Simulation summary

With DFT-HSE06, we obtain for rhombohedral BeHg4S4Te (R3m, rhombohedral) a minimum optical phonon frequency ω_min at the Γ point (imaginary modes negative) of 13.49 1/cm.

With DFT-PBEsol, we obtain for cubic Cs2PbBr6 (Fm-3m, cubic) (remark: without LO-TO splitting) a highest-frequency Γ mode without LO–TO splitting of 167 1/cm.

With DFT-PBEsol, we obtain for ScGa2N3 (Imm2) a bulk modulus of 169 GPa.

With DFT-r2SCAN, we obtain for tetragonal MoPt2Ag (P4/mmm, tetragonal) a basal-plane ρλ of 8.974 10⁻¹⁶ Ω m² and a ρλ along the c-axis of 10.01 10⁻¹⁶ Ω m².

Calculations on cubic ScAgCd2 (Fm-3m, cubic) ((111) biaxial strain, ε = +1.6%) with DFT-HSE06 yield a volume per atom of 21 A^3/atom.

With vdW-DF3-opt1, we obtain for trigonal SrHfP2O8 (P-3, trigonal) (remark: doubtful: this method may have relaxed the cell to another structure than the given one) a directional harmonic mean hole mass ⟨1/m_h*⟩⁻¹ of 2.207 mₑ.

With BEEF-vdW, we obtain for TaNb2Au6In3 (Cmmm) a volume per atom of 19 A^3/atom.

With DFT-r2SCAN, we obtain for orthorhombic Pb2Sn2SeS2Te (Pmmm, orthorhombic) a formation enthalpy of -0.5 eV atom⁻¹.